| Crystal | Symmetry | System | measured | Theory | Result |
|---|---|---|---|---|---|
| BaSrHf2O6 | P4/mmm | +2% uniaxial strain along [110] | - | r2SCAN meta-GGA | a-axis length 4.162 Å; unit-cell parameter c 8.244 Å; D_calc 7.886 g/cm³; mean nearest-neighbour distance 2.231 Å; shortest bond length from Hf to its first coordination sphere 2.034 Å; longest Hf–neighbour distance in the first coordination sphere 2.088 Å |
| monoclinic Cu1 F4 In1 | C2/m, monoclinic | (001) biaxial strain, ε = -1.6% | - | DFT (PBEsol) | a-axis length 6.797 Å; unit-cell parameter c 3.377 Å; D_calc 5.118 g/cm³; mean nearest-neighbour distance 2.056 Å; shortest bond length from In to its first coordination sphere 2.073 Å; longest In–neighbour distance in the first coordination sphere 2.156 Å |
| Cr3P | I-42m | -1% biaxial strain in the (110) plane | unstrained Cr3P (tetragonal, I-4): density 6.1 g/cm³ | DFT (PBE) | a-axis length 9.034 Å; unit-cell parameter c 4.440 Å; D_calc 6.856 g/cm³; mean nearest-neighbour distance 2.287 Å; shortest bond length from Cr to its first coordination sphere 2.244 Å; longest Cr–neighbour distance in the first coordination sphere 2.954 Å |
| rhombohedral Cu1 Li1 O6 Os2 | R32, rhombohedral | - | - | DFT (PBE) | a-axis length 5.173 Å; unit-cell parameter c 13.43 Å; D_calc 8.753 g/cm³; mean nearest-neighbour distance 1.934 Å |